Calculated properties

| Crystal | Case | Theory | Remark | Result |
|---|---|---|---|---|
| reaction HfH(cyclo[CCHCHCHCH])Cp(NH)Cl* → HfH(cyclo[CCHCHCHCH])Cp(NH)* + Cl* on Hf/N-terminated HfN(100) | - | r²SCAN+rVV10//rev-vdW-DF2 | this method puts whole depositions too far uphill | reaction energy at infinite separation of the adsorbed species -0.12 eV |
| surface step SiH3CH3* → CH3* + SiH3* on Si-terminated tetragonal MoSi2(112) with a preadsorbed C6H6 coverage of 1.8 nm⁻² | surface cell area 1.65 nm² | optB88-vdW//rev-vdW-DF2 | the same calculation in rev-vdW-DF2 missed its lab check on clean surfaces' barriers; the clean surface was searched harder than the layer; the clean surface's cell may differ in width | ΔETS relative to the clean surface (gas-phase reference for both) 0.25 eV |